DFT results

r2SCAN+rVV10 run on KPSe2S in Immm finished: magnetization M = 0.00 μ_B/atom
r2SCAN meta-GGA run on YIrSn in P-62m, no spin finished: mass density = 10.49 g/cc, energy of cohesion = 5.74 eV/atom, DOS at the Fermi level = 0.79 per eV per atom
rev-vdW-DF2 run on TlTaS2 in P6_3/mmc finished: mass density = 9.01 g/cc, energy relative to competing phases = 0 meV per atom, DOS at the Fermi level = 0.43 per eV per atom
r2SCAN meta-GGA run on potarite (PdHg) in P4/mmm finished: computed band gap = 0.00 eV
r2SCAN+rVV10 run on CrOF in I41md finished: site magnetic moment (max.) = 2.32 μB, μ_0M_s = 0.00 T, energy of the lowest non-ferromagnetic order relative to the ferromagnetic state = -8 meV per magnetic atom
r2SCAN+rVV10 run on Ba3MgN in P6_3/mmc finished: mass density = 3.89 g/cc, energy of cohesion = 3.07 eV/atom, DOS at the Fermi level = 0.67 per eV per atom
r2SCAN+rVV10 run on LaLuOSe2 in P2_1/m finished: computed band gap = 2.12 eV
r2SCAN+rVV10 run on LiCdI3 in Pm finished: ΔEf = -0.94 eV/atom